DFT results

[r²SCAN ΔSCF] amorphous InGaZnO4 (cooled at 270 K/ps), metal with a share of the trapped electrons at an O vacancy (charge 0) (remark: not checked against measurements; a learned potential made the glass; some sites aren't minima in HSE06; some sites include a lasting rearrangement of the glass): avg. ΔBE(In 3d) (28 In sites, vs. mean In BE of the defect-free film) = -0.22 eV, min. ΔBE(In 3d) (28 In sites, vs. mean In BE of the defect-free film) = -0.76 eV, In 3d BE shift vs. the defect-free film's In mean (highest of 28 sites occupied by In) = 0.35 eV, In 3d ΔBE spread (1σ over the 28 selected sites that are In) = 0.26 eV, average In 3d binding energy shift of the 5 In atoms coordinated by 3 O, with respect to the In average in the defect-free film = -0.07 eV, average In 3d binding energy shift of the 16 In atoms coordinated by 4 O, with respect to the In average in the defect-free film = -0.29 eV
[optB88-vdW//r²SCAN+rVV10] bare Co(0001), reaction Ru(EtCp)2 → C14H17Ru* + H* (by C-H scission; Ru(EtCp)2 = bis(ethylcyclopentadienyl)ruthenium) at a full inhibitor layer of acetic acid (bound by AcOH → C2H3O2* + ½ H2; 6.8 per nm²), less one molecule per cell,, 1.47 nm² cell (remark: not checked against measurements): transition-state level, with the zero of energy at the separated reactants = 0.46 eV, ΔE‡ (from the adsorbed state) = 1.56 eV, inhibitor-induced shift in transition-state energy (inhibited minus uninhibited surface, each at its best site) = 0.91 eV, adsorbed-product state energy with respect to the isolated reactants = 0.31 eV
[r2SCAN meta-GGA] hexagonal tantalum nitride (P-6m2), O diffusing interstitially (remark: not checked against measurements; a lower path may have been missed): activation barrier for 3D migration neglecting zero-point vibrational energy = 5.04 eV, E_m (3D diffusion, with ZPE) = 4.98 eV
[r2SCAN meta-GGA] amorphous ternary oxide containing indium and zinc in a mole ratio of 1 to 2, Zn atom (bonded to 4 O; 3.98 Å from the defect) at an O vacancy (charge 0; the missing O was bonded to 1 In and 3 Zn; nearest metals In at 1.9 Å, Zn at 2.0 Å, Zn at 2.5 Å, Zn at 2.6 Å and Zn at 3.3 Å) (remark: not checked against measurements; a learned potential made the glass; the structure isn't a minimum in HSE06; includes a lasting rearrangement of the glass; with the core hole its sign may differ): Zn 1s binding energy shift in the initial-state approximation, relative to the Zn mean in the pristine film = 0.01 eV, initial-state chemical shift of the Zn 1s XPS binding energy from the same atom's defect-free value = 0.00 eV
[r²SCAN+rVV10] a shorted capacitor of wurtzite Al0.67Sc0.33N (0001) between Pt(111) electrodes, 8 cation planes thick, ordered alloy with zigzag chains of the rarer cation, fcc Pt strained to fit the film, abrupt single-domain model, with 1/3 H added for each outermost cation at its top interface, polarized away from the top interface, at the interface that the polarization points away from (remark: not checked against measurements): Δz_max of the film's N beyond its outermost cations = 0.58 angstrom
[ωB97M-V//ωB97X-D3(BJ)] the gas-phase dissociation Cl2O⁺ → ClO + Cl⁺ (remark: not checked against measurements): 0 K dissociation energy = 3.69 eV
[HSE06 on r²SCAN geometries] amorphous ternary oxide containing gallium and zinc in a mole ratio of 1 to 2, O atom (neighbours Ga at 1.81 Å (which has 4 O), Zn at 1.93 Å (4 O), Zn at 1.95 Å (4 O); 3.37 Å from the defect) at an O vacancy holding one H (charge -1; as H on metal; the missing O was bonded to 2 Ga and 1 Zn; nearest metals Zn at 1.6 Å, Ga at 1.8 Å, Zn at 3.0 Å, Ga at 3.2 Å and Zn at 3.3 Å) (remark: such values missed their lab check; a learned potential made the glass; metals trap two of the electrons, and in HSE06 such forms are almost never as stable as charge +1): ¹⁷O NMR quadrupolar coupling parameter C_Q = 5.90 MHz, electric-field-gradient (EFG) asymmetry η = 0.26
[HSE06 on r²SCAN geometries] amorphous indium gallium zinc oxide with an atomic ratio of In:Ga:Zn = 4:1:1, O atom (neighbours In at 2.07 Å (which has 5 O), In at 2.08 Å (5 O), In at 2.14 Å (6 O); 2.42 Å from the defect) at an O vacancy (charge +1; the missing O was bonded to 3 In and 1 Zn; nearest metals In at 2.0 Å, In at 2.3 Å, Zn at 2.4 Å, In at 2.4 Å and Zn at 3.2 Å) (remark: not checked against measurements; a learned potential made the glass; it may ionize in a larger cell; this form is never the stable one in HSE06): contact hyperfine parameter for O-17 = -55.0 MHz, principal ¹⁷O HFCC (smallest in magnitude) = -47.0 MHz, principal ¹⁷O hyperfine coupling constant of intermediate magnitude = -47.7 MHz, ¹⁷O hyperfine tensor eigenvalue of greatest magnitude = -70.2 MHz
[r2SCAN meta-GGA] rhombohedral Ca2Pd3Ge (R-3m) (remark: not checked against measurements): percentage Ge s character of the projected density of states at the Fermi level = 5 %, Ge-p fraction of the projected DOS at the Fermi energy = 16 %
[a collision-limit estimate on ωB97M-V//PBE0-D3(BJ)] gas-phase reaction CaCp2 → CaCp + Cp (remark: not checked against measurements): upper bound on log10(k∞/s⁻¹) at 200 °C = -24.8, upper bound on log10(k∞/s⁻¹) at 300 °C = -17.1, upper bound on log10(k∞/s⁻¹) at 400 °C = -11.6
[HSE06 on r²SCAN geometries] amorphous indium gallium zinc oxide with an atomic ratio of In:Ga:Zn = 2:1:2, Zn atom (with a share of the trapped electrons; neighbours O at 1.94, 2.01 and 2.03 Å; nearest metal In at 2.53 Å; 4.33 Å from the defect) at interstitial H (charge -1; as a hydroxyl; nearest metals Zn at 2.6 Å, In at 2.7 Å, In at 2.7 Å, Zn at 2.9 Å and In at 2.9 Å) (remark: such values missed their lab check; a learned potential made the glass; it may ionize in a larger cell; metals trap two of the electrons, and in HSE06 such forms are almost never as stable as charge +1): zinc-67 quadrupolar coupling C_Q = 16.9 MHz, electric-field-gradient (EFG) asymmetry η = 0.51
[transition-state theory on ωB97M-V//r²SCAN+rVV10] non-crystalline Ta2O5 with 4.7 surface OH groups per square nanometer, reaction O-H* + HfCl4 → O-HfCl3* + HCl at a full inhibitor layer of acetylacetone (enol) (bound by Hacac + OH* → C5H7O2* + H2O; 3.1 per nm²), cell footprint 1.27 nm², gas pressure set to 10 Pa (remark: not checked against measurements; one patch of a glass that a learned potential made; the slab has a lower form; with estimated vibrations): k_B T² d ln k/dT for the reaction from the adsorbed state at 250 °C = 0.86 eV, base-10 logarithm of the unimolecular rate constant from the adsorbed state in s⁻¹ at 250 °C = 4.8, log10(k_−1/s⁻¹) for the reverse step at 250 °C = 4.6, Arrhenius activation energy for product desorption into the gas phase at 250 °C = 0.33 eV, log10 k_des (k_des in s⁻¹) for the gaseous product at 250 °C = 12.3, log10 of the reactive sticking probability at 250 °C = 0.0